DFT results

Q: What does ωB97X-D3(BJ) give for gaseous RuMeF⁻ (quartet, anion of: fluoro(methyl)ruthenium) (remark: a structure keeps a stray imaginary mode)?
A: The ZPE is 0.942 eV and the highest harmonic frequency is 3057 1/cm.

Q: What does ωB97X-D3(BJ) give for gaseous GeMe2(NH2)2⁺ (doublet, cation of: diaminodimethylgermane)?
A: The ZPE is 3.407 eV.

Task: estimate the ωB97X-D3(BJ) result for gaseous IrFCl3⁺ (singlet, cation of: trichlorofluoroiridium).
Answer: ZPE 0.165 eV, lowest harmonic frequency 81 1/cm and highest harmonic frequency 746 1/cm

Task: estimate the ωB97X-D3(BJ) result for gaseous NF2Cl⁺ (doublet, cation of: chlorodifluoroamine).
Answer: ZPE 0.281 eV

Task: estimate the ωB97X-D3(BJ) result for gaseous MoCl4(OiPr)⁻ (triplet, anion of: tetrachloro(isopropoxo)molybdenum).
Answer: ZPE 2.828 eV

Task: estimate the ωB97X-D3(BJ) result for gaseous Hf(NMe2)3⁻ (singlet, anion of: tris(dimethylamido)hafnium) (remark: more diffuse functions might bind the anion more).
Answer: ZPE 6.584 eV

Task: estimate the ωB97X-D3(BJ) result for gaseous HfCl(OMe)3⁺ (doublet, cation of: chlorotrimethoxohafnium).
Answer: ZPE 3.362 eV

Task: estimate the ωB97X-D3(BJ) result for gaseous Zn(NHMe)⁻ (singlet, anion of: (methylamido)zinc).
Answer: ZPE 1.379 eV, lowest harmonic frequency 31 1/cm and highest harmonic frequency 3526 1/cm

Q: What does ωB97X-D3(BJ) give for gaseous Ti(OEt)3 (name: triethoxotitanium)?
A: The ZPE is 5.757 eV.

Q: What does ωB97X-D3(BJ) give for gaseous MoO2(NEtMe)⁻ (singlet, anion of: (ethylmethylamido)dioxomolybdenum)?
A: The ZPE is 3.161 eV.

Q: What does ωB97X-D3(BJ) give for gaseous Al(NEtMe)3⁺ (doublet, cation of: tris(ethylmethylamido)aluminium)?
A: The ZPE is 9.096 eV.

Task: estimate the ωB97X-D3(BJ) result for gaseous SI⁻ (singlet, anion of: sulfur monoiodide).
Answer: ZPE 0.023 eV and vibrational frequency (harmonic) 370 1/cm

Q: What does ωB97X-D3(BJ) give for gaseous Zr(CF3)Cl3⁻ (doublet, anion of: trichloro(trifluoromethyl)zirconium)?
A: The ZPE is 0.419 eV, the lowest harmonic frequency is 40 1/cm and the highest harmonic frequency is 1155 1/cm.

Q: What does ωB97X-D3(BJ) give for gaseous SnCl3(NCO)⁺ (doublet, cation of: trichloro(isocyanato)tin)?
A: The ZPE is 0.415 eV and the highest harmonic frequency is 1960 1/cm.

Task: estimate the ωB97X-D3(BJ) result for gaseous Zn(allyl)2⁻ (doublet, rearranged, anion of: bis(allyl)zinc).
Answer: ZPE 3.728 eV

Q: What does ωB97X-D3(BJ) give for gaseous Fe(OH)(Me-amd)⁻ (quartet, rearranged, anion of: (N,N'-dimethylacetamidinato)(hydroxo)iron)?
A: The ZPE is 3.866 eV.

Q: What does ωB97X-D3(BJ) give for gaseous GeCl(NH2)2⁺ (singlet, cation of: diamidochlorogermanium)?
A: The ZPE is 1.473 eV, the lowest harmonic frequency is 174 1/cm and the highest harmonic frequency is 3703 1/cm.

Q: What does ωB97X-D3(BJ) give for gaseous AlH(NH2)2 (name: diamidohydridoaluminium)?
A: The ZPE is 1.582 eV, the lowest harmonic frequency is 204 1/cm and the highest harmonic frequency is 3706 1/cm.

Task: estimate the ωB97X-D3(BJ) result for gaseous TiCl3(SMe)⁺ (doublet, cation of: trichloro(methanethiolato)titanium).
Answer: ZPE 1.171 eV

Q: What does ωB97X-D3(BJ) give for gaseous WHF4⁺ (singlet, cation of: tetrafluorohydridotungsten)?
A: The ZPE is 0.511 eV, the lowest harmonic frequency is 151 1/cm and the highest harmonic frequency is 2181 1/cm.

Task: estimate the ωB97X-D3(BJ) result for gaseous ReO3Me (name: methyltrioxorhenium).
Answer: ZPE 1.268 eV, lowest harmonic frequency 170 1/cm and highest harmonic frequency 3177 1/cm

Q: What does ωB97X-D3(BJ) give for gaseous SiMe2(NHSiMe3)⁻ (singlet, anion of: dimethyl(trimethylsilylamido)silicon)?
A: The ZPE is 5.418 eV.

Task: estimate the ωB97X-D3(BJ) result for gaseous SnMe(NH2)3 (name: triamido(methyl)tin).
Answer: ZPE 3.046 eV

Task: estimate the ωB97X-D3(BJ) result for gaseous CuCl(NH2)⁻ (singlet, anion of: amidochlorocopper).
Answer: ZPE 0.676 eV, lowest harmonic frequency 135 1/cm and highest harmonic frequency 3557 1/cm